r²SCAN + T-matrix and Boltzmann transport predicts that Zn on In's site in wurtzite InN (space group P63mc) (charge -1, no free-carrier scattering, 1e20 defects/cm³, averaged over directions) (remark: this method missed its lab check on dopants that give free carriers) has a LTC at 300 K with the defect modelled solely by its mass difference ΔM of 85.3 W/(m K). binary-encounter-Bethe (BEB) theory on Hartree-Fock orbitals with an ωB97M-V threshold gives gaseous GeOI (name: iodooxogermanium) (remark: not checked against measurements; its ionization threshold is unsure) a total electron ionization cross section at 70 eV of 9.25 Å², a total electron ionization cross section at 100 eV of 8.65 Å², a total electron ionization cross section at 200 eV of 6.53 Å², a total electron ionization cross section at 500 eV of 3.70 Å² and a total electron ionization cross section at 1000 eV of 2.21 Å². DD-PBE0 on HSE06 geometries predicts that a C–B defect pair (C_Si–B_Si) in beta-Si₃N₄ (space group P6₃/m) (charge 0, spin 1/2, about C1 symmetry, nucleus: N with 2 Si at 1.72 Å, with the most spin) has an isotropic hyperfine parameter A_iso of ¹⁴N of 23.8 MHz, a ¹⁴N anisotropic hyperfine constant b (A∥ = a + 2b) of 37.4 MHz, a C_Q(¹⁴N) of 5.17 MHz and a Voronoi spin population of the atom of 0.783 electrons. r²SCAN+rVV10 gives single Sb atom on free-standing monolayer 1H-MoS₂ with one S of the top layer substituted by O (remark: not checked against measurements; assumes that the spin changes freely) a permeation barrier through the sheet from the upper side, relative to the adsorption site where the atom lands of 6.28 eV and an energy barrier for penetration through the sheet from below, measured from the landing site of 6.16 eV. PW6B95-D3(BJ)//ωB97X-D3(BJ) predicts that the vapor-phase conversion of SiBr₄ and AlCl₃ into SiBr₃Cl and AlBrCl₂ by exchange of ligands (remark: not checked against measurements) has a Δ‡H at 298 K (singlet PES, referenced to separated reactants) of 47.5 kJ/mol. DFT-r2SCAN predicts that an O atom (bonded to 2 In and 2 Zn; 3.80 Å from the defect) at an O vacancy (charge +2; the missing O was bonded to 1 In and 3 Zn; nearest metals Zn at 2.2 Å, In at 2.4 Å, Zn at 2.8 Å, Ga at 3.0 Å and Zn at 3.0 Å) in amorphous In-Ga-Zn oxide (In:Ga:Zn = 1:3:6) (remark: such values missed their lab check; a learned potential made the glass) has a ¹⁷O quadrupole coupling C_Q (eQV_zz/h) of 2.46 MHz and a quadrupole asymmetry parameter η of 0.83. DFT-r2SCAN gives vacancy-trapped carbon in Ir (space group Fm-3m) (C coordinated by 5 Ir, vacancy formation energy included, C from CH₄ releasing H₂) (remark: not checked against measurements) a solution energy E_sol excluding zero-point energy of 4.62 eV and a solution energy E_sol including zero-point energy of 4.06 eV. transition-state theory on r²SCAN+rVV10 predicts that the reaction [C6H5N]H* + MoOF4 → [C6H5N]MoOF3* + HF at a full inhibitor layer of aniline (bound by aniline → C6H6N* + ½ H2; 2.6 per nm²) on bare Mo(110) (1.54 nm² cell, gas at 10 Pa) (remark: not checked against measurements; each molecule is taken to wait as the bound ion; with estimated vibrations) has a log10 of the backward rate constant (s⁻¹) at 400 °C of 4.9, an E_A (Arrhenius) for volatile product desorption at 400 °C of 0.57 eV, a log10 of the attempt frequency for desorption of the volatile product in s⁻¹ at 400 °C of 15.5, a 400 °C desorption rate constant of the gaseous product, as log10(k/s⁻¹) of 11.2 and a log10 of the reaction probability per impingement at T = 400 °C of -5.3. RPBE-D3//r²SCAN+rVV10 gives GeCl4 adsorbed on α-cristobalite SiO2(101) with 4.9 single silanols per nm² (coverage 0.61 per nm², intact) (remark: the same calculation in r2SCAN+rVV10 missed its lab check) an adsorption energy (negative if bound) of -0.37 eV. rev-vdW-DF2 gives gaseous Zr(C16H20)(BH4)2 (C16H20 has SMILES CC(C)(c1ccc[cH-]1)C(C)(C)c1ccc[cH-]1) (from the crystal with space group P-1, 2 formula units per primitive cell) a net dipole moment of 6.81 D, an average length of the Zr–C bonds of 2.517 Å and an average length of the Zr–B bonds of 2.563 Å. HSE06-D3(BJ)//r²SCAN+rVV10 gives the etch step F2(g) → F (on a further Si and a further Si) + F (on the site's neighbour Si), with the surface's Si-Si parted (the first reaction of F2 near the C-Si back bond of (*Si)2(*SiF)CF; C in place of the reacting Si atom) on F-terminated Si(100)-(2×1) (one F per dimer atom) (1.18 nm² slab model) (remark: its k-points omit Γ, so the gap may be too wide) a calculated band gap of the thin slab before the reaction step, including surface states of 1.84 eV, a vacuum-aligned HOMO level of the starting slab of -7.14 eV, an energy of the lowest unoccupied state of the initial slab, referenced to vacuum of -5.30 eV, a calculated electronic gap of the thin slab model at the TS geometry, counting surface states of 1.56 eV and a calculated band gap of the thin slab with adsorbed products, including surface states of 1.73 eV. ωB97M(2)//PBE0-D3(BJ) gives the gas-phase reaction Y(Me-amd)3 + H2O → Y(OH)(Me-amd)2 + HMe-amd (Me-amd: N,N'-dimethylacetamidinato) (remark: not checked against measurements; the saddle lies below the separated products; the reactants first form a complex; the barrier from the reactants' complex may be much higher) an enthalpy of activation at 298 K (one step, relative to separated reactants) of -55.6 kJ/mol. LAK + Boltzmann transport with a constant mean free path predicts that Y6Pt13Al4 (space group Im-3m) (r2SCAN structure) (remark: not checked against measurements) has a transverse orbital magnetoresistance Δρ/ρ at Bλ = 100 T nm (averaged over three axes) of 3.4 %, a transverse orbital magnetoresistance Δρ/ρ at Bλ = 1000 T nm (averaged over three axes) of 65 %, an orbital Δρ/ρ (B ∥ I, three-axis average, Bℓ = 100 T nm) of 2.0 % and an orbital Δρ/ρ (B ∥ I, three-axis average, Bℓ = 1000 T nm) of 29 %. r²SCAN with semicore states predicts that an In atom (bonded to 5 O at 2.03 to 2.22 Å) in InGaZnO₄ quenched into the amorphous state at 3 K ps⁻¹ (no defects, quench #2) (remark: such values missed their lab check, which had only other elements; a learned potential made the glass) has a nuclear quadrupole interaction constant C_Q(¹¹⁵In) of -122 MHz. ωB97X-D3(BJ) predicts that the reactant complex of the gas-phase ligand exchange Si(CH3)3(N(CH3)2) + SiH2Cl2 → SiCl(CH3)2(N(CH3)2) + SiH2ClCH3 (in the singlet electronic state) has a S_rel (298 K, 1 bar, separated reactants as zero) of -193.3 J/(mol K), a nitrogen–silicon interatomic distance for the additional bond joining the reactants of 2.31 Å, an order of the additional nitrogen-silicon bond between the two reacting species from Mayer analysis of 0.34 and a sum of Hirshfeld atomic charges Σq over the fragment from reactant 1 of 0.19 e. rev-vdW-DF2 predicts that a 4-atom Au cluster on bare AlN(10-10) (unreacted with the surface) (remark: the same calculation in r2SCAN+rVV10 missed its lab check; a larger cell may hold a lower, longer shape) has an energy of the heaped or upright form less the flat-lying form of 0.10 eV. HSE06 on r²SCAN+rVV10 geometries gives the P21/c monoclinic phase of ZrO₂ with Ba dopants at 3.12% of cation sites and charge-neutralizing O vacancies at 1.56% of sites (fully relaxed, single Zr₃₁BaO₆₃ SQS) (remark: not checked against measurements) an energy relative to the polar orthorhombic Pca2_1 phase of -45.7 meV per formula unit. LAK on r²SCAN geometries gives an O atom (bonded to 1 In and 3 Zn; to 4 Zn without the defect; 2.11 Å from the defect) at an O vacancy (charge +2; the missing O was bonded to 2 In and 2 Zn; nearest metals In at 1.8 Å, Zn at 2.2 Å, Zn at 2.5 Å, In at 2.9 Å and Zn at 3.2 Å) in amorphous In-Zn-O with In:Zn = 1:5 (remark: such values missed their lab check; a learned potential made the glass) a ¹⁷O quadrupole coupling C_Q (eQV_zz/h) of -3.41 MHz. r²SCAN+rVV10 predicts that a freestanding (-111)-oriented monoclinic ZrO₂ (P21/c) thin film with a thickness of 6 cation layers (unpassivated, 44 Å² surface cell containing 2 Y_Zr and 1 oxygen vacancy, dopants mid-slab) (remark: not checked against measurements; the k-mesh can miss a band edge) has a depth of the valence band maximum below the higher of the two surface vacuum levels of 6.86 eV, an IP (surface with the lower vacuum level) of 6.45 eV, a depth of the conduction band minimum below the higher of the two surface vacuum levels of 3.33 eV, an electron affinity of the surface with the lower vacuum level of 2.92 eV and a calculated energy band gap (counting any surface states) of 3.53 eV. r²SCAN+rVV10//rev-vdW-DF2 predicts that the reaction RuO2* → RuO* + O* on Ru(0001) precovered with 3.9 O per nm² (1.02 nm² cell) (remark: this method puts whole depositions too far uphill; the layer rearranges into a higher form than its reference, and a lower one may exist) has a Δ_rE for separately adsorbed species of 0.21 eV. r²SCAN+rVV10 predicts that Y,Ga-codoped polar orthorhombic (Pca2_1) ZrO₂ with Y on 3.12% and Ga on 3.12% of the cation sites and compensating vacancies on 1.56% of the O sites (σ = 0, Zr₃₀YGaO₆₃ SQS (one configuration), monodomain, direction 1 = longest axis, direction 3 = +P defined from the fluorite structure) (remark: not checked against measurements) has a piezoelectric strain constant d33 of -2.1 pm/V, a piezoelectric strain constant d31 of -1.1 pm/V, a piezoelectric strain constant d32 of -3.3 pm/V, a piezoelectric strain constant d15 of -1.5 pm/V, a piezoelectric strain constant d24 of 11.1 pm/V and a d33,f (clamped film, along c) of -3.53 pm/V. rev-vdW-DF2 gives C₂H₄/RhSi(011) adlayer system with Si termination (MnP-type, b < a < c) (lateral cell area: 1.58 nm²) (remark: lies above a mixture of thinner and denser layers in rev-vdW-DF2) a work function at a coverage of 1.9 per nm² of 4.49 eV, an average Bader charge per adsorbate at a coverage of 1.9 nm⁻² of -1.01 e, a work function at a coverage of 2.5 per nm² of 4.38 eV, an average Bader charge per adsorbate at a coverage of 2.5 nm⁻² of -0.81 e, a work function at a coverage of 3.8 per nm² of 4.25 eV and an average Bader charge per adsorbate at a coverage of 3.8 nm⁻² of -0.71 e. DFT-r2SCAN gives Zn-Zr co-doped wurtzite GaN with 8.33% Zn and 8.33% Zr on the cation sites ((0001) film, in-plane biaxial strain -2%, a single quasi-random Ga₄₀Zn₄Zr₄N₄₈ configuration) (remark: not checked against measurements) a lattice parameter a of 3.166 Å and a c-axis lattice constant of 5.271 Å. PBE0-D3(BJ)/SMD//B3LYP-D4 predicts that the reaction of Si(OH)F₂-H with F⁻ in water that breaks the Si–H bond (3 additional explicit H₂O, etchant at 1 mol L⁻¹, associative reaction path) (remark: this method missed its lab check; the change with temperature is unreliable) has a log10 of the per-bond transition state theory rate in s⁻¹ at 80 °C in 1 M etchant of -1.2.